[HSE] Ni2Ge (space group P63/mmc), Mo substituting for Ge, 25% Mo: N(E) within ~0.4 eV of EF = 0.442 states/eV per atom
[GGA-PBEsol] hexagonal La5Pb3S (space group P6_3/mcm, No. 193), Sb_Pb, 1 in 12: N(E) within ~0.4 eV of EF = 0.778 states/eV per atom
[DFT-LDA] trigonal Hf4Cr2CN5 (space group P-3m1, No. 164), neutral C_i, 48-atom cell: N(E) within ~0.4 eV of EF = 0.365 states/eV per atom, spin polarization around the Fermi energy = 0.77 %, net spin magnetisation per cell = 13.26 Bohr magnetons, largest local magnetic moment (spin contribution) = 2.174 Bohr magnetons
[r²SCAN] VZn2Ga (space group P4/mmm), neutral V vacancy, 32-atom cell: N(E) within ~0.4 eV of EF = 0.318 states/eV per atom
[rVV10] trigonal TaSn3S2Se6 (space group P3m1, No. 156), neutral V_S (next to 3 Ta), 36-atom cell: N(E) within ~0.4 eV of EF = 0.259 states/eV per atom
[r2SCAN+rVV10] trigonal Mn2N (space group P-31m, No. 162), C_N (site 1 of 2), 1 in 9: N(E) within ~0.4 eV of EF = 0.493 states/eV per atom, spin polarization around the Fermi energy = -5.68 %, net spin magnetisation per cell = 45 Bohr magnetons, largest local magnetic moment (spin contribution) = 2.515 Bohr magnetons
[r²SCAN] Ti4Co7Ge6 (space group Im-3m), Si substituting for Ge, 1 in 12: N(E) within ~0.4 eV of EF = 0.728 states/eV per atom
[r2SCAN+SOC] trigonal Pd7Cu4Ga (space group P-3m1, No. 164) (remark: doubtful: the average over energy may be far from the value at the Fermi level itself, and can even change the other way): N(E) within ~0.4 eV of EF = 0.564 states/eV per atom